Formula; Space group; System; Functional; Remark; Result
CuCa3N2O; P4/mmm, No. 123; (110) surface, 9.8-Å-thick slab; HSE06; -; DOS near EF (about ±0.2 eV) 0.357 states/eV per atom
ScGe; Pnma; (001) surface, 10.8 Å film; r2SCAN; -; DOS near EF (about ±0.2 eV) 0.671 states/eV per atom
Mg4Rh2PtAu; R-3m; (10-10) surface, 6.4 Å film; HSE06; -; DOS near EF (about ±0.2 eV) 0.297 states/eV per atom
AlCo2Zr2; P4/mbm, No. 127; (100) surface, 13.7-Å-thick slab; r2SCAN+rVV10; -; DOS near EF (about ±0.2 eV) 0.785 states/eV per atom
Al4PtRu; R-3m, No. 166; -; r2SCAN; -; DOS near EF (about ±0.2 eV) 0.448 states/eV per atom
La2Pd6Sn; P-3m1; (10-11) surface, 7.7 Å film; PBEsol; -; DOS near EF (about ±0.2 eV) 0.421 states/eV per atom
AlFe2W; P4/mmm, No. 123; -; LDA; -; "DOS near EF (about ±0.2 eV) 0.958 states/eV per atom; mean Fermi velocity ⟨vF⟩ 2.661 10⁵ m/s"
FeSc6Se2; P-62m, No. 189; -; vdW-DF3-opt2; -; DOS near EF (about ±0.2 eV) 1.081 states/eV per atom
LaBa3O4; C2/m, No. 12; (010) surface, 9.4-Å-thick slab; LDA; -; DOS near EF (about ±0.2 eV) 0.372 states/eV per atom
Ga2CoZr; Cmcm, No. 63; (010) surface, 9.4-Å-thick slab; HSE06; -; DOS near EF (about ±0.2 eV) 0.517 states/eV per atom
Mn2V6Ti; C2/m, No. 12; (100) surface, 17.6-Å-thick slab; LDA; -; DOS near EF (about ±0.2 eV) 1.158 states/eV per atom
Sn2Zn2Y; Cmcm, No. 63; -; PBEsol; doubtful; DOS near EF (about ±0.2 eV) 0.243 states/eV per atom